[r²SCAN + spin-orbit coupling + Boltzmann transport with a constant relaxation time] NbBe3 (space group No. 166), cell and coordinates from the r²SCAN meta-GGA (remark: the same calculation in r2SCAN missed its lab check on Hall coefficients for a constant mean free path): ordinary RH at 295 K (H ∥ a, low-field limit, negative if electron-like) = 0.331 ×10⁻¹⁰ m³/C, low-field ordinary Hall coefficient RH at 295 K for B ∥ c = -4.77 ×10⁻¹⁰ m³/C, orientationally averaged weak-field ordinary Hall coefficient at 295 K = -1.37 ×10⁻¹⁰ m³/C
[DFT-r2SCAN] low-density a-InGaZnO4 (ρ = 4.75 g/cm³), O atom (bonded to 1 In, 1 Ga and 1 Zn; 3.61 Å from the defect) at interstitial H (charge -1; as a hydroxyl; nearest metals Ga at 2.4 Å, Zn at 2.5 Å, In at 2.5 Å, Zn at 3.0 Å and In at 3.0 Å) (remark: such values missed their lab check; a learned potential made the glass; it may ionize in a larger cell; metals trap two of the electrons, and in HSE06 such forms are almost never as stable as charge +1): oxygen-17 quadrupolar coupling C_Q = 4.92 MHz, asymmetry parameter η of the electric field gradient tensor = 0.34
[r²SCAN+rVV10] Ir(111) bearing 3.9 terrace O per nm², etch step *IrO2 + *O → IrO3(g) (the Ir is an adatom, and takes O from the terrace), cell area 1.02 nm² (remark: not checked against measurements; a higher saddle may lie on the way; the open-shell product is less sure): highest overall barrier between any state and a later state, with the desorption step counted = 3.88 eV
[r²SCAN+rVV10] (0001)-oriented β-Si3N4 with 6.0 NH2 and 6.0 NH surface species per nm², band of the antisymmetric Mo-F stretch of F bonded to Mo (2 modes per cell) at the reacting site after the step N-MoF5* + N2H4 → N-MoF4(NHNH2)* + HF (earlier: MoF6 binds at N-H and loses F as HF; one surface proton had also moved), simulation cell of 1.5 nm² (remark: such values missed their lab check in r2SCAN+rVV10; the product may have lower forms; less sure, as it couples to atoms that were held): intensity-weighted average harmonic wavenumber = 498 cm-1, harmonic frequency of the deuterated isotopologue (D replacing H) = 489 cm-1
[DFT-r2SCAN] random diamond-cubic Si0.917Sn0.083 alloy: mean Bader charge of Si = -0.01 e, mean Bader charge of Sn = 0.16 e
[r²SCAN+rVV10] isolated Mo adatom on Mo(110) with in-surface Ti at a concentration of 1/4 ML (remark: the added element's arrangement is assumed): closest Mo separation at the energetically most favourable adsorption site = 2.41 Å, elevation above the unadsorbed surface's outermost atom at the energetically lowest site = 1.72 Å, Bader charge at the lowest-energy site = -0.22 e, abs(ms) of the adatom from Hirshfeld partitioning, lowest-energy adsorption site = 0.00 μ_B
[optB88-vdW on rev-vdW-DF2 geometries] bare W(110), ordered monolayer of the phosphonic acid C4H11O3P (R-PO(OH)2 → RPO3* + H2, R = butyl), 4.04 molecules per nm², 2 per cell (remark: this kind of calculation missed its lab check; such changes were mostly too negative; noisy by about 0.05 eV): work function shift relative to the uncoated surface = -1.67 eV
[scalar-relativistic PBE0] hydrogen–gallium neutral-atom pair in isolation, lowest potential curve found, separated-atom asymptote set to zero (remark: not checked against measurements): interatomic potential at 0.05 Å = 6095.1 eV, interatomic potential at 0.07 Å = 3831.1 eV, interatomic potential at 0.1 Å = 2254.2 eV, interatomic potential at 0.125 Å = 1580.8 eV, interatomic potential at 0.15 Å = 1160.0 eV, interatomic potential at 0.2 Å = 672.7 eV
[rev-vdW-DF2//r²SCAN+rVV10] initially bare CoSi2(111), ending in a Si-Co-Si trilayer, after adsorbing 3.6 F per nm², reaction 1/2 F2(g) → F(surface), cell area 1.10 nm² (remark: not checked against measurements): coverage-averaged reaction energy, 0 → this coverage = -3.82 eV, mean ΔE_rxn from 0.9 nm⁻² up to this coverage = -3.84 eV
[rev-vdW-DF2 on r²SCAN+rVV10 geometries] amorphous SiO2 of low density, one H2 molecule (remark: not checked against measurements; the glass is a bond-switching model; in some cells the top is approximate, as no saddle converged, or one of the path's saddles is unconfirmed, so the barrier may be too low): activation energy for permeation, from the gas phase to the top of the easiest path through the glass (median of 5 cells) = -0.03 eV, median diffusion activation energy ED (5 cells, maximum along the most favourable pathway through the glass, measured from the most stable site) = 0.09 eV
[PBEsol on HSE06 geometries] diamond cubic Si (space group Fd-3m), Zn on Si's site next to a vacancy of Si, charge -1, spin 1/2, about Cs symmetry, nucleus: Si with 4 Si at 2.36 to 2.38 Å, 4.01 Å from the atom with the most spin (remark: the isotropic part lacks core polarization): ²⁹Si Fermi contact term = -10.4 MHz, ²⁹Si anisotropic hyperfine parameter b (with A∥ = a + 2b) = -1.29 MHz
[ωB97M-V/SMD//B3LYP-D4] first transition state in the aqueous cleavage of the Si-O bond of Si(OH)2-O in the ring Si(OH)2O(SiH2O)3 (a cluster model of SiO2) by OH⁻, 3 further explicit waters, etchant at 1 mol/L, associative path; at this point: Si-O forms and H transfer: Si–O(leaving group) Wiberg bond index = 0.69, intrinsic atomic orbital (IAO) charge on the Si center = 1.88 e, IAO charge on the leaving O = -1.01 e, Wiberg bond order (WBO) of the forming silicon–oxygen bond = 0.20